Simulation summary

Within HSE06-D3(BJ)//r2SCAN+rVV10, the reaction InCH3(g) → InCH3* (adsorption of a growth species) on AlN(0001) surface with hydrogen adatoms (θ(H) = 3/4, in-plane cell area 1.00 nm²) (remark: not checked against measurements) is found to have an adsorption energy (negative if bound) of -2.86 eV.
Within RPBE on rescaled rev-vdW-DF2 geometries, adsorbed S on the stepped (211) face of Rh (S areal density 1.4 nm⁻², minimum-energy site) (remark: the same calculation in rev-vdW-DF2 missed its lab check on pure metals) is found to have an adsorption energy (S taken from gaseous H2S minus H2, negative if exothermic) of -2.03 eV.
atomic Si on the N-terminated ε-TaN(10-11) surface (Si areal density 1.2 nm⁻², minimum-energy site) was studied in rev-vdW-DF2 (remark: this method missed its lab check on pure metals), where its adsorption energy (Si taken from solid Si, negative if exothermic) equals -0.37 eV.
The reaction InCH3(g) → InCH3* (adsorption of a growth species) on clean GaAs(111)A-(2×2) surface (lateral cell area of 1.66 nm²) was studied in r2SCAN+rVV10 (remark: not checked against measurements), where its adsorption energy (negative if bound) equals -1.06 eV.
Within r2SCAN+rVV10 on rescaled rev-vdW-DF2 geometries, the C adatom on Mo(111) (C areal density 1.9 nm⁻², minimum-energy site) (remark: the same calculation in rev-vdW-DF2 missed its lab check on pure metals) is found to have an adsorption energy (C taken from gaseous CH4 minus 2 H2, negative if exothermic) of 1.32 eV.
Si adsorbed on Al/Ru-terminated RuAl(110) (Si areal density 1.3 nm⁻², minimum-energy site) was studied in r2SCAN+rVV10 on rescaled rev-vdW-DF2 geometries (remark: the same calculation in rev-vdW-DF2 missed its lab check on pure metals; the slab may have a lower magnetic state), where its adsorption energy (Si taken from solid Si, negative if exothermic) equals -1.16 eV.
Within RPBE on rescaled rev-vdW-DF2 geometries, atomic Si on the Al-terminated γ-TiAl(110) surface (indices of the four-atom cell, 1.5 Si atoms/nm², most stable site) (remark: the same calculation in rev-vdW-DF2 missed its lab check on pure metals; metastable, as a structure with a displaced host atom lies lower) is found to have an adsorption energy (Si taken from solid Si, negative if exothermic) of 0.05 eV.
O adsorbed on Co/Si-terminated CoSi2(110) (O areal density 1.2 nm⁻², minimum-energy site) was studied in RPBE on rescaled rev-vdW-DF2 geometries (remark: the same calculation in rev-vdW-DF2 missed its lab check on pure metals), where its adsorption energy (O taken from gaseous H2O minus H2, negative if exothermic) equals -0.96 eV.
one Ar atom on a free-standing graphene sheet with a double-vacancy defect was studied in r2SCAN+rVV10 (remark: r2SCAN+rVV10 missed its lab check on the few such cases measured), where its adsorption energy (in its physisorption well, negative if bound) equals -0.110 eV.
the H adatom on Ru(10-11) (H areal density 1.5 nm⁻², minimum-energy site) was studied in r2SCAN+rVV10 on rescaled rev-vdW-DF2 geometries (remark: the same calculation in rev-vdW-DF2 missed its lab check on pure metals), where its adsorption energy (H taken from gaseous ½ H2, negative if exothermic) equals -0.72 eV.
atomic Si on the Cu(100) surface (1.7 Si atoms/nm², most stable site) was studied in RPBE on rescaled rev-vdW-DF2 geometries (remark: the same calculation in rev-vdW-DF2 missed its lab check on pure metals), where its adsorption energy (Si taken from solid Si, negative if exothermic) equals 0.12 eV.
The reaction As2(g) → As2* (adsorption of a growth species) on bare AlSb(110) surface (lateral cell area of 1.61 nm²) was studied in RPBE//r2SCAN+rVV10 (remark: not checked against measurements), where its adsorption energy (negative if bound) equals -0.70 eV.